{"formula": "RbPaTe2Cl", "sg": "P21/m", "xc": "r2SCAN+rVV10", "energy above hull [meV/atom]": 23, "cohesive energy [eV/atom]": 4.32, "density [g/cm³]": 5.20, "formation energy with spin-orbit coupling [eV/atom]": -1.513}